First-principles data

We ran r2SCAN+rVV10 on Se3Zr in #63 and found that its formation energy is -1.24 eV/atom.
We ran r²SCAN on AgGdO2 in #194 and found that its formation energy is -2.38 eV/atom.
We ran r²SCAN on Ba2MgPt2 in #72 and found that its formation energy is -0.73 eV/atom.
When C13H13ClN4O6 in #2 is calculated with r2SCAN+rVV10, the formation energy is -0.10 eV/atom.
We ran r²SCAN on ordered NbIrGe0.5Si0.5 in #6 and found that its formation energy is -0.79 eV/atom.
When Al2HfZn in #123 is calculated with r²SCAN, the formation energy is -0.42 eV/atom.
When Al3CoNi12 in #123 is calculated with r²SCAN, the formation energy is -0.32 eV/atom.
We ran r2SCAN+rVV10 on AgRb3Se6U2 in #12 and found that its formation energy is -1.38 eV/atom.
We ran r²SCAN on Ru3Zn in P-6m2 and found that its formation energy is -0.02 eV/atom.
We ran r²SCAN on Al2CuLa8 in #12 and found that its formation energy is -0.20 eV/atom.
When ScCuZn11 in C2/m is calculated with r²SCAN, the formation energy is -0.18 eV/atom.
When SrMgOsO6 in P312 is calculated with r²SCAN, the formation energy is -1.97 eV/atom.
We ran r²SCAN on KBeVSe3 in Cmcm and found that its formation energy is -1.10 eV/atom.
We ran r2SCAN+U on CdCuF6Zn in #15 and found that its formation energy is -2.30 eV/atom.
We ran r2SCAN+rVV10 on Cl8Hg2Os in #12 and found that its formation energy is -0.72 eV/atom.
We ran r²SCAN on hcp Tc in #194 and found that its formation energy is 0.00 eV/atom.